Simulation summary

LuPd3 (Pm-3m); AM05; density of states N(E) averaged over approximately E_F ± 0.2 eV: 0.645 states/eV per atom; average band velocity magnitude at E_F: 3.864 10⁵ m/s